At the PBE0-D3(BJ) on r2SCAN+rVV10 geometries level, the reaction Si-O + HF → Si-F + H-O of one molecule with one Si-O bond in amorphous SiO2 (at one 1.63 Å bond picked as typical, with the attacked Si bonded to 4 O, and the leaving O to 2 Si at an angle of 126° to the bond) (remark: barely checked against measurements; a learned potential made the glass; probably about 0.2 eV too low, to judge by coupled cluster on molecules; the highest of 2 saddles) shows an E$_{TS}$ (vs. free gas + empty glass) of 1.10 eV and an activation energy relative to the molecule's lowest-energy state next to the bond of 1.44 eV.